Crystal  Space group  Case  Functional  Remark  Result
N/Mo(110) at a coverage of 3.6 atoms/nm²  -  recoil ejection of Mo from the surface, kick along the outward normal to the Mo atom, which has 10 Mo-Mo and 1 Mo-N bonds to the surface and lies 1.08 Å below the highest atom, 0.84 nm² cell at 0 K  r2SCAN molecular dynamics  not checked against measurements  estimated outward translational energy of the desorbed Mo atom after a recoil of 11.49 eV 0.21 eV; estimated outward translational energy of the desorbed Mo atom after a recoil of 12.55 eV 1.77 eV
amorphous In-Ga-Zn oxide (In:Ga:Zn = 10:1:1)  -  In atom (with a share of the trapped electrons; neighbours O at 2.07, 2.09 and 2.20 Å; nearest metal In at 2.86 Å; 1.93 Å from the defect) at an O vacancy (charge 0; the missing O was bonded to 4 In; nearest metals In at 1.5 Å, In at 1.9 Å, In at 2.4 Å, In at 2.6 Å and In at 3.7 Å)  LAK ΔSCF on r2SCAN geometries  not checked against measurements; a learned potential made the glass; includes a lasting rearrangement of the glass  In 3d core-level binding energy shift relative to the In average in the defect-free film -0.12 eV
aluminum nitride  P6_3mc  sodium on the aluminum sublattice at a threading screw dislocation with b = [0001], Burgers vector [0001], line along [0001], lowest core structure found, one defect per 10.0 Å of line  r2SCAN  not checked against measurements  +2/-1 charge-state transition energy at the dislocation core, referenced to the bulk valence band edge 1.54 eV; -1/-2 charge-state transition energy at the dislocation core, referenced to the bulk valence band edge 2.22 eV; ε(+1/0) − E_VBM in the bulk 0.54 eV; ε(0/-1) − E_VBM in the bulk 0.85 eV; ε(-1/-2) − E_VBM in the bulk 1.41 eV
hydrogenated amorphous silicon carbide (a-SiC:H, 42 at.% H, Si40C44H60 cell)  -  reaction Si-H + CH3OH → Si-OCH3 + H2 of one molecule with one Si-H bond, at one 1.48 Å bond picked as typical, with the attacked Si bonded to 1 H and 3 C, and the leaving H to 1 Si, with the molecule beside it, before it reacts  r2SCAN+rVV10  the glass is a bond-switching model  distance between the attacked Si and the leaving H 1.47 angstrom; distance of the molecule's oxygen atom from the attacked silicon atom 3.04 angstrom; O–H distance (O from the molecule, H the transferred atom) 0.97 angstrom; distance d between the departing hydrogen and the hydrogen being transferred 2.75 angstrom
silicon  -  tellurium–vacancy defect pair (Te_Si–V_Si), charge 0, spin 1, about C3v symmetry  DD-PBE0 on HSE06 geometries  such values missed their lab check; the ground state is unsure; not corrected for spin contamination  ZFS parameter D (spin-spin only) 597 MHz; unsigned ZFS E value (electron spin dipolar term only) 0.00 MHz
zircon-type hafnium silicate  -  phosphorus–yttrium defect pair (P_Si–Y_Hf), charge +1, spin 1/2, about Cs symmetry, nucleus: Si with 4 O at 1.59 to 1.69 Å, 1.69 Å from the atom with the most spin  HSE06  the isotropic part lacks core polarization  ²⁹Si a_iso 27.5 MHz; anisotropic ²⁹Si hyperfine constant b (A∥ = a + 2b) 1.05 MHz
interfacial N dangling bond backed by two Si and one Ga, with H added, in Si3N4 on the polar faces of GaN  -  1.1 Å into the amorphous Si3N4 from interface 1, the Ga face, (0001), of GaN against Si3N4  HISS  one site in one model; a lower structure may be missing; not checked against measurements  passivation reaction energy relative to H2 molecules, with the Fermi level at GaN midgap (negative if exothermic) -1.96 eV
SiH3–Cl bond-breaking step SiH3Cl* → SiH3* + Cl* on Si-terminated NiSi2(111) with 7.8 CO nm⁻² preadsorbed  -  1.15 nm² cell  harmonic transition-state theory on RPBE//rev-vdW-DF2  the layer has a lower arrangement that the search missed; the surface itself rearranges; counts from the reactant's rearranged layer; the top may be too high, as its layer is in a higher form than the reactant's; the layer is metastable  log10 of the probability of reaction per impinging gas molecule at 300 °C, provided the layer does not block it -16.6
TiO2(101) (anatase, clean surface)  -  F atom (bonded to C, and to Ti of the surface) of intact adsorbed hexafluoroacetylacetone (enol), coverage 0.86 per nm²  HSE06 ΔSCF on r2SCAN+rVV10 geometries  not checked against measurements; at best metastable, as a reacted form is lower  ΔE_B(F 1s) vs. Hhfac(g) (F bound to C, 1.32 Å from its heavy neighbor) -1.54 eV
Hf-N scission by H3PO4 at an oxidized Hf nitride surface (aqueous, cluster model HfF3-NH2)  -  3 further explicit waters, etchant at 1 mol/L, a path on which the metal first binds the new group  ωB97M-V/C-PCM//B3LYP-D4  this method missed its lab check; the change with temperature is unreliable; the metal has fewer neighbors than in many solids, so may react far more easily than its film; the metal may hold too few waters; ωB97M-V's barriers on metals are below measured ones  log10(k_Eyring/s⁻¹) per bond at 80 °C with 1 mol/L etchant 5.5; log10(k_Eyring/s⁻¹) per bond at 160 °C with 1 mol/L etchant 6.8
SiO2 α-quartz (0001) with 9.7 geminal Si–OH per nm², following replacement of 9.7 OH per nm² with Cl  -  one impact of a neutral 50 eV Ar atom, incident along the normal, aimed at a point 0.1 Å from the highest Si atom, on a line that passes 1.31 Å from Cl 1.5 Å above the top and 0.10 Å from Si at the top, slab at 0 K, depths below the host's highest atom, negative above it  r2SCAN molecular dynamics  one trajectory, not a mean  distance of the incident particle from the nearest target atom 28.1 fs into the simulation 1.58 angstrom; distance of the incident particle from the nearest target atom 30.6 fs into the simulation 1.61 angstrom; distance of the incident particle from the nearest target atom 51.4 fs into the simulation 1.99 angstrom; distance of the incident particle from the nearest target atom 96.8 fs into the simulation 3.67 angstrom; distance of the incident particle from the nearest target atom 119.3 fs into the simulation 3.65 angstrom; distance of the incident particle from the nearest target atom 166.5 fs into the simulation 3.99 angstrom
gaseous SiEt  -  name: ethylsilicon  binary-encounter-Bethe (BEB) theory on G0W0 levels//ωB97X-D3(BJ)  not checked against measurements  σ_ion (total, electron impact, 8 eV) 0.206 Å²; σ_ion (total, electron impact, 10 eV) 0.781 Å²; σ_ion (total, electron impact, 12 eV) 1.55 Å²; σ_ion (total, electron impact, 15 eV) 2.82 Å²; σ_ion (total, electron impact, 20 eV) 5.27 Å²; σ_ion (total, electron impact, 30 eV) 8.34 Å²